Simulation summary

Sr2AgGa (space group Amm2)
functional: HSE06
calculated Eg: 0.00 eV

Mn2GeBr6 (space group C2/m), 2D sheet, 1-layer slab
functional: HSE06
calculated Eg: 3.87 eV

In6HgTe4 (space group P-1), (110) surface, 12.1 Å film
functional: HSE06
calculated Eg: 0.00 eV

Pb3S2Te (space group C2/c), (010)-oriented surface, thickness t = 6.5 Å
functional: LAK
calculated Eg: 0.00 eV

MnCo2Ga8 (space group Cmmm)
functional: HSE06
calculated Eg: 0.00 eV

Fe2NiB2 (space group Immm)
functional: PBEsol+DMFT
calculated Eg: 0.00 eV

HgZn2O3 (space group Fdd2), (010) surface, 10.2 Å film
functional: HSE06
calculated Eg: 1.78 eV

YScGa, (100)-oriented film, around 8 Å in thickness, indices relative to the ordered structure's axes, outermost Ga exchanged for In
functional: HSE06
calculated Eg: 0.00 eV

CaMg4Au2 (space group P4_2/mnm), (001)-oriented surface, thickness t = 4.4 Å
functional: r²SCAN+SOC
calculated Eg: 0.00 eV

Sc2Cu2Sn (space group P4/mbm), (101)-oriented surface, thickness t = 9.3 Å
functional: HSE12s
calculated Eg: 0.00 eV

RbNa2Bi (space group Fm-3m), (110)-oriented surface, thickness t = 8.5 Å
functional: HISS
calculated Eg: 0.31 eV

BiSb3P4S4 (space group P1)
functional: vdW-DF-cx
calculated Eg: 0.89 eV

Mg5Pt6Al (space group Immm)
functional: r2SCAN
calculated Eg: 0.00 eV

CaCuTeF (space group P4/nmm)
functional: r2SCAN
calculated Eg: 2.23 eV

Cu2ZrS3 (space group C2/m), (001)-oriented surface, thickness t = 12.8 Å
functional: PBEsol
calculated Eg: 0.33 eV

CaRhPtGa2 (space group P4/nmm)
functional: r²SCAN+rVV10
calculated Eg: 0.00 eV

VPt4Pd2 (space group C2/m), (001)-oriented surface, thickness t = 12.2 Å
functional: HSE06
calculated Eg: 0.00 eV

NaSrBi (space group P-62m), (10-10)-oriented surface, thickness t = 14.4 Å
functional: GW (G0W0@PBE)
calculated Eg: 0.73 eV

AuGa, (10-10)-oriented film, thickness ~10 Å, Pb replacing the outermost Ga atoms
functional: HSE06
calculated Eg: 0.00 eV

Na2TiO3, (001)-oriented film, thickness t ≈ 8 Å
functional: MGGAC
calculated Eg: 4.14 eV

SrCaAu2Sn2 (space group P-3m1), (11-20)-oriented surface, thickness t = 7.2 Å
functional: HSE06
calculated Eg: 0.00 eV

ThPbBr6 (space group P-31c)
functional: PBEsol
calculated Eg: 3.07 eV

potassium calcium bromide (space group R-3), (11-20)-oriented surface, thickness t = 7.6 Å
functional: HSE12
calculated Eg: 5.82 eV

RuCoNiAl, (100)-oriented film, thickness ~7 Å, Ir replacing the outermost Al atoms
functional: HSE06
calculated Eg: 0.00 eV